Calculated properties

Within DFT (r2SCAN), CdTe [F-43m] (in shear on (111) along [1-10], other stresses relaxed) (remark: this method missed its lab check) is found to have an ideal shear strength τ_max (first peak of true stress vs. strain) of 2.19 GPa and a ratio of ideal shear strength to shear modulus of 0.208. Within RPBE, the two-terminal structure with fcc Cu(111) leads joined by a bcc W(110) film of 4 atomic layers (listed from the bottom up, matched at 9:7:9 surface cells, strained by up to 1.7%, each crystal's close-packed rows turned from the last one's by 7° then 7°, the two leads twinned) (remark: the same calculation in r2SCAN missed its lab check; an idealized interface) is found to have a W_ad of the W/upper Cu interface of 3.09 J/m^2. Within r2SCAN-D4//ωB97X-D3(BJ), the gas-phase ion-pair formation e⁻ + PH2(NEt2) → PH(NEt2)⁺ + H⁻ + e⁻ (remark: not checked against measurements) is found to have a thermodynamic threshold energy at 0 K of 8.85 eV. Within PW6B95-D3(BJ)//ωB97X-D3(BJ), the gas-phase reaction Si(CH3)3(NHSi(CH3)3) + Si(OH)(OSiH3)3 → Si(OH)(CH3)3 + Si(CH3)3(NHSi(OSiH3)3) (second reactant: a molecular model of a lone silanol; surface modeled: silica) (remark: not checked against measurements) is found to have an enthalpic barrier at 298 K from infinitely separated reactants along the singlet reaction path of 78.3 kJ mol⁻¹. An O atom (bonded to H and C, and to Al of the surface) of intact adsorbed iPrOH on non-crystalline Al2O3 carrying 7.2 fluorine atoms per nm² of surface (coverage 0.90 per nm²) was studied in PBEsol ΔSCF on r2SCAN+rVV10 geometries (remark: not checked against measurements; one small patch, and a learned potential made the glass; the surface is metastable, as it has a lower form), where its core-level O 1s binding-energy shift (relative to O bonded to H and C in gaseous iPrOH) equals 2.18 eV. gaseous XeF4 (name: xenon tetrafluoride) was studied in PBE0-D3(BJ)//ωB97X-D3(BJ) (remark: not checked against measurements), where its vertical ionization energy equals 12.86 eV, its IE_ad equals 12.39 eV, its vertical electron affinity (VEA) equals 1.53 eV, its adiabatic electron affinity EA_ad equals 3.37 eV and its VDE (anion) equals 4.77 eV. The reaction SnH4(g) → SnH3* + H* (dissociative adsorption; SnH3 goes to the Ge atom and H to the Si atom) at neighbouring atoms of two dimers in one row (bare Si and bare Ge) on clean Si(001)-(2×1) (2.36 nm² cell) was studied in r2SCAN+rVV10, where its bond distance of the new Sn-Ge bond in the product state equals 2.68 angstrom and its bond distance of the new H-Si bond in the product state equals 1.49 angstrom. Within r2SCAN+rVV10, the reaction Si-Si + HF → Si-F + H-Si of one molecule with one Si-Si bond in amorphous SiC:H with a hydrogen content of 42 at.% (simulation cell Si40C44H60) (mean over 3 typical bonds) (remark: this method missed its lab check on reaction energies; the glass is a bond-switching model; many such bonds gave no path; at some sites the attacked bond doesn't fully break) is found to have an E(product) − E(empty glass) − E(free molecule) of -0.15 eV. RuO3* → RuO2* + O* on Ru(0001) precovered with 5.9 N/nm² (1.02 nm² cell) was studied in rev-vdW-DF2 (remark: this method missed its lab check on clean surfaces' barriers; any barrier to entering the layer is left out), where its transition-state energy relative to the gas-phase reactant equals -3.36 eV. the gas-phase ion-pair formation e⁻ + toluene → C7H7⁺ (SMILES Cc1[c]cccc1) + H⁻ + e⁻ was studied in ωB97M-V//ωB97X-D3(BJ) (remark: not checked against measurements), where its thermodynamic threshold energy at 0 K equals 11.88 eV. Within ωB97X-D3(BJ), gaseous RuCpH(CO) (name: carbonyl(cyclopentadienyl)hydridoruthenium) is found to have a distance from the Ru centre to the nearest ligand C atom of 1.864 angstrom, a longest center-to-ligand Ru–C distance of 2.270 angstrom, a Ru–H interatomic distance (central atom to ligand) of 1.604 angstrom, a C–Ru–Cp bond angle of 129 °, a C-Ru-H bond angle of 86 ° and an angle between the Ru–Cp centroid vector and the Ru–H bond of 123 °. a parallel bilayer of MoSe2 in AbA BcB stacking (sites lettered from the bottom, anions in capitals) was studied in HSE06 on r2SCAN+rVV10 geometries (remark: not checked against measurements), where its energy spacing between the highest and second-highest valence bands at K equals 51 meV and its change in average atomic-site electrostatic potential from the bottom layer to the top layer equals -44.9 mV. Within r2SCAN molecular dynamics, one impact of a neutral 15 eV Ar atom on restructured a-Si3N4 with NH2 and NH (incident along the normal, aimed at a point 0.1 Å from the middle of the widest gap between the top atoms, on a line that passes 1.87 Å from H 2.1 Å below the top and 0.54 Å from N 3.1 Å below the top, slab at 0 K) (remark: the total energy wasn't well conserved; one trajectory, not a mean; a learned potential made the glass) is found to have a kinetic energy of the remaining atoms at the end of the simulation (406 fs) of 2.15 eV, a rise in the system's potential energy when the run ends at 406 fs of 2.36 eV and a heat carried away to the surrounding material via damping during the entire 406 fs simulation of 8.20 eV. Within RPBE//rev-vdW-DF2, CH3NH adsorbate on Si-terminated RhSi(011) with the MnP structure (lattice axes b < a < c) (remark: the same calculation in rev-vdW-DF2 missed its lab check) is found to have a formation energy relative to CH4(g), NH3(g) and H2(g) of 0.56 eV. Within PBEsol ΔSCF on r2SCAN+rVV10 geometries, a Zr atom (bonded to 3 N and 5 C, and to N of the surface) of intact adsorbed ZrCp(NMe2)3 on bare TiN(100) (coverage 0.86 per nm²) (remark: its lab check passed, but had no case like this; its calibration, in a metal, may not carry over; less sure for a transition metal in a compound) is found to have a Zr 3d5/2 core-electron binding energy (CEBE) from E_F on a scale anchored to one measured line of 180.67 eV. 6R-CaGe2 [R-3m] (r2SCAN structure) was studied in PBEsol + Boltzmann transport with a constant mean free path (remark: the same calculation in r2SCAN missed its lab check; the mean Hall coefficient's sign depends on the scattering that is assumed), where its low-field Hall coefficient R_0 for H ∥ a at T = 295 K equals -26.2 ×10⁻¹⁰ m³/C, its low-field ordinary Hall coefficient R_H at 295 K for B ∥ c equals -37.4 ×10⁻¹⁰ m³/C and its 295 K ordinary Hall coeff. (low field, avg. over directions, − for electrons, + for holes) equals -29.9 ×10⁻¹⁰ m³/C.